Simulation summary

Sn₄Mg₂Te₂SSe₃ in No. 8 by MACE-MPA-0 (machine-learned potential) => volume per atom 27.1 Å³ per atom
Au₂Pt₄CdMg₅ in No. 139, at a pressure of 15 GPa by OFR2 => volume per atom 14.7 Å³ per atom
GaInAsSb in No. 99, +1.5% biaxial strain in (001), no Poisson relaxation by r²SCAN+SOC => calculated electronic band gap 0.00 eV
MoSiC₂ in No. 156 by r²SCAN+SOC => density of states N(E) averaged over approximately EF ± 0.2 eV 0.414 states/eV per atom
MnAuS₂ in No. 166 by LDA => net magnetization 0.50 μ_B/atom
Lu5YO9 in P31m by PBEsol => bulk modulus B0 161 GPa
Ca₂KRbP₂ in No. 99 by vdW-DF3-opt2 (remark: doubtful: it includes the strain energy of another functional's geometry) => enthalpy of formation -0.85 eV/atom
HfRu₂Ge₂ in No. 139, in the unit cell of Co₂HfGe₂ by mBEEF => density of states N(E) averaged over approximately EF ± 0.2 eV 0.657 states/eV per atom
BaTiN2 in I-42d by r2SCAN => enthalpy of formation -1.51 eV/atom
VRb₂F₄ in No. 139, biaxially strained by +0.5% in the (001) plane by LDA => maximum local spin moment 2.586 μB
Co₂NiFeZr₈ in No. 89 by PET-OMat-S (machine-learned potential) => enthalpy of formation -0.25 eV/atom
Y₃CdC in No. 221 by MACE-MPA-0 (machine-learned potential) (remark: without LO-TO splitting) => highest phonon wavenumber at q = 0 (without LO–TO splitting) 278 cm^-1
RbKAs2F8 in C2 by r²SCAN+D3(BJ) => calculated electronic band gap 5.25 eV
AlBNP in No. 156, uniaxial strain ε = -2% along [11̄00] by r2SCAN => calculated electronic band gap 1.36 eV
Ir₃Nb in No. 166 by MS1 => density of states N(E) averaged over approximately EF ± 0.4 eV 0.412 states/eV per atom
SrSiSO₆ in No. 149 by r2SCAN => softest optical mode frequency at q = 0 (negative if unstable) 134.6 cm^-1, average ε∞ 3.037, directionally averaged long-wavelength refractive index 1.743, ne − no -0.061